DFT results

[r2SCAN] tetragonal SrCa2AuN (#123): 11 component of the elastic stiffness tensor in Voigt notation = 114 GPa, 12 component of the elastic stiffness tensor in Voigt notation = 29.5 GPa, 13 component of the elastic stiffness tensor in Voigt notation = 25.8 GPa, 33 component of the elastic stiffness tensor in Voigt notation = 96.1 GPa, 44 component of the elastic stiffness tensor in Voigt notation = 22.0 GPa, 66 component of the elastic stiffness tensor in Voigt notation = 27.7 GPa